Calculated properties

compound, symmetry, system, method, result
δ-TiCu, P4/mmm, +1.2% uniaxial strain along [100], PET-OMat-S (machine-learned potential), lowest optical phonon at the zone centre (negative if imaginary) 196.9 cm⁻¹
W2SSe3, No. 156, -, PBE+D3(BJ), lowest optical phonon at the zone centre (negative if imaginary) 27.55 cm⁻¹; mean electronic relative permittivity 12.80; long-wavelength refractive index (mean over directions) 3.578
Pd5CuSn2 intermetallic, No. 25, -, PET-OMat-S (machine-learned potential), lowest optical phonon at the zone centre (negative if imaginary) 65.01 cm⁻¹
AuAsP2O7, C2, -, MACE-MPA-0 (machine-learned potential), lowest optical phonon at the zone centre (negative if imaginary) -40.21 cm⁻¹
WMoO4 (tungsten molybdenum oxide), No. 187, (0001)-plane biaxial strain: -2%, PBE+D3(BJ), lowest optical phonon at the zone centre (negative if imaginary) 24.28 cm⁻¹
GaCu2InO4, P2/m, -, MACE-MPA-0 (machine-learned potential), lowest optical phonon at the zone centre (negative if imaginary) 78.86 cm⁻¹
Hg4S2SeTe, No. 156, -, PBE, lowest optical phonon at the zone centre (negative if imaginary) 17.51 cm⁻¹
TeSe3, No. 123, uniaxial [001] strain of -0.8%, LDA, lowest optical phonon at the zone centre (negative if imaginary) 63.91 cm⁻¹
beta-GaSe, P63/mmc, -1.5% biaxial strain in the (0001) plane, PET-MAD-S 1.6+D3(BJ) (machine-learned potential), lowest optical phonon at the zone centre (negative if imaginary) 18.21 cm⁻¹
BaSnN3 (barium tin nitride), No. 221, pressurized to 1.5 GPa, PBE, lowest optical phonon at the zone centre (negative if imaginary) 117.8 cm⁻¹
GeSb2Se4, No. 119, -, PBE, lowest optical phonon at the zone centre (negative if imaginary) -133.0 cm⁻¹
MgIn2SnO6 (magnesium indium tin oxide), No. 187, -, MACE-MPA-0 (machine-learned potential), lowest optical phonon at the zone centre (negative if imaginary) -26.85 cm⁻¹
K2Na3Br5, I4/mmm, -, PET-MAD-S 1.6 (machine-learned potential), lowest optical phonon at the zone centre (negative if imaginary) 30.59 cm⁻¹
In2GaAs2Sb, No. 164, (0001)-plane biaxial strain: -2.4%, PBE, lowest optical phonon at the zone centre (negative if imaginary) 53.65 cm⁻¹
NaNb4O5F, No. 123, -, SevenNet-l3i5 (machine-learned potential), lowest optical phonon at the zone centre (negative if imaginary) -91.25 cm⁻¹
Pb2SeTe, No. 166, pressurized to 0.5 GPa, GFN1-xTB (tight binding), lowest optical phonon at the zone centre (negative if imaginary) -36.64 cm⁻¹
WTaSi2 (tungsten tantalum silicide), No. 187, -, LDA, lowest optical phonon at the zone centre (negative if imaginary) 129.8 cm⁻¹
ilmenite-type lithium metatantalate, No. 148, -, r2SCAN, lowest optical phonon at the zone centre (negative if imaginary) 120.0 cm⁻¹
HfTaNb4N6 (hafnium tantalum niobium nitride), No. 6, -, PET-OMAD-S (machine-learned potential), lowest optical phonon at the zone centre (negative if imaginary) 131.4 cm⁻¹
2H delafossite copper(I) gallium oxide, -, (0001)-plane biaxial strain: -1.5%, PET-OMAD-S (machine-learned potential), lowest optical phonon at the zone centre (negative if imaginary) 47.70 cm⁻¹
CoAgAl2 intermetallic, No. 123, (001)-plane biaxial strain: -2.4%, PET-OMat-S (machine-learned potential), lowest optical phonon at the zone centre (negative if imaginary) 77.49 cm⁻¹
TiSi, Cmmm, -, LDA, lowest optical phonon at the zone centre (negative if imaginary) 145.9 cm⁻¹
Ag3SBr, R3, on the lattice of Ag3SI, PBEsol, lowest optical phonon at the zone centre (negative if imaginary) 44.86 cm⁻¹
WMoS2Se2, No. 187, (0001)-plane biaxial strain: +1.5%, PBE+D3(BJ), lowest optical phonon at the zone centre (negative if imaginary) 30.56 cm⁻¹
Al2InGa3As6 (aluminum indium gallium arsenide), No. 157, "(0001)-plane biaxial strain: +1.6%, cell clamped out of plane", PBEsol, lowest optical phonon at the zone centre (negative if imaginary) 53.89 cm⁻¹
Bi2Te3, -, "sheet, -0.5% biaxial strain in its plane", PBEsol, lowest optical phonon at the zone centre (negative if imaginary) 37.40 cm⁻¹
TiNiSi, F-43m, -3.6% biaxial strain in the (110) plane, rev-vdW-DF2, lowest optical phonon at the zone centre (negative if imaginary) 297.1 cm⁻¹
Zn2STe, R3m, +1.6% biaxial strain in the (0001) plane, PBEsol, lowest optical phonon at the zone centre (negative if imaginary) 50.38 cm⁻¹
Ga2SeS, -, nanosheet, PBE+D3, lowest optical phonon at the zone centre (negative if imaginary) 68.82 cm⁻¹
GaSb, P4/mmm, -, PBEsol, lowest optical phonon at the zone centre (negative if imaginary) 29.82 cm⁻¹
GeSiC2, P-6m2, "+1.5% biaxial strain in the (0001) plane, other dimensions held", PBE+D3(BJ), lowest optical phonon at the zone centre (negative if imaginary) 41.82 cm⁻¹; mean electronic relative permittivity 9.614
PtSe2 (platinum(IV) selenide), -, "nanosheet, both in-plane lattice constants changed by +1.5%", GFN1-xTB (tight binding), lowest optical phonon at the zone centre (negative if imaginary) 145.7 cm⁻¹